DFT results

Calculations on tetragonal FeCo2Ga4 in I4/mmm with r²SCAN (remark: doubtful) yield a spin polarisation near the Fermi level of -40.02 % and a largest spin moment on one atom of 1.980 μB.
With PBEsol, we obtain for a gallium atom occupying an aluminum lattice site in Heusler NbCo2Al in Fm-3m (1 in 8) (remark: doubtful: the average over energy may be far from the value at the Fermi level itself, and can even change the other way) a spin polarisation near the Fermi level of 15.13 %.
Calculations on a neutral oxygen vacancy in tetragonal UOTe in P4/nmm (24-atom cell) with r²SCAN yield a spin polarisation near the Fermi level of 92.42 %, a net spin moment of the cell of 17.98 μB and a largest spin moment on one atom of 2.296 μB.
With LDA, we obtain for the (110) surface of MnNiSn in F-43m (4.1 Å film) (remark: doubtful) a spin polarisation near the Fermi level of -42.79 %.
With PBEsol, we obtain for an iron atom occupying a vanadium lattice site in rhombohedral HfTi3VN5 in R3m (1 in 4) a spin polarisation near the Fermi level of 0.48 %.
With PBEsol, we obtain for a zinc atom occupying a nickel lattice site (6-fold site) in CaCu5-type LaNi5 (10% Zn) a spin polarisation near the Fermi level of -11.95 %, a net spin moment of the cell of 1.04 μB and a largest spin moment on one atom of 0.171 μB.
Calculations on the (010) surface of Fe5NiAl6 in Cmmm (18.1 Å film) with PBEsol (remark: doubtful) yield a spin polarisation near the Fermi level of -53.23 %.
Calculations on a chromium atom occupying a molybdenum lattice site in cubic perovskite BaMoO3 in Pm-3m (1 in 8) with r²SCAN (remark: doubtful: the run may have ended in a false, metastable or unconverged electronic or spin state) yield a spin polarisation near the Fermi level of -2.42 % and a net spin moment of the cell of 4.543 μB.
Calculations on a neutral Al vacancy in BaMnAl3 in Pm-3m (40-atom cell) with r²SCAN (remark: doubtful) yield a spin polarisation near the Fermi level of -10.43 %, a net spin moment of the cell of 3.734 μB and a largest spin moment on one atom of 3.169 μB.
With PBEsol, we obtain for a neutral selenium antisite on the manganese site (7-fold site) in rhombohedral MnSe in R-3m (24-atom cell) (remark: not the ground state) a spin polarisation near the Fermi level of -16.71 %, a net spin moment of the cell of 42.36 μB and a largest spin moment on one atom of 3.964 μB.
With r²SCAN, we obtain for a neutral manganese antisite on the vanadium site in tetragonal VCr2Mn3 in P4/mmm (24-atom cell) (remark: doubtful) a spin polarisation near the Fermi level of 64.35 % and a largest spin moment on one atom of 2.841 μB.
With r2SCAN+rVV10, we obtain for a rhombohedral Co(0001) slab in R-3m (6.7 Å film) (remark: doubtful) a spin polarisation near the Fermi level of -55.45 %.